| compound | case | functional | remark | minimum interatomic distance between C of the adsorbed molecule and H of the inhibitor layer [Å] | precursor Ru height relative to the top of the undisturbed layer (highest heavy atom) [Å] | adsorbate net charge from Bader analysis [e] |
|---|---|---|---|---|---|---|
| clean (100)-oriented TiN surface | tricarbonyl(trimethylenemethane)ruthenium adsorbed on a full inhibitor layer of phenylphosphonic acid (bound by PhPO3H2 → PC6H6O3* + ½ H2; 4.5 per nm²), surface cell area 1.78 nm² | r2SCAN+rVV10 | its electronic state is in doubt | 2.64 | 3.3 | 0.00 |